{"formula": "YFe4Pt2", "sg": "P42/mnm, no. 136", "case": "(310) face", "xc": "r²SCAN", "surface energy γ [J m-2]": 1.8}
{"formula": "Ba5Ta4O15", "sg": "P-3m1", "case": "(0001) surface", "xc": "r²SCAN", "surface energy γ [J m-2]": 0.7}
{"formula": "AcAl2", "sg": "Imma, no. 74", "case": "(103) face", "xc": "r²SCAN", "surface energy γ [J m-2]": 0.9}
{"formula": "Sr2Zr5N8", "sg": "C2/m, no. 12", "case": "(112) face", "xc": "r²SCAN", "surface energy γ [J m-2]": 1.0}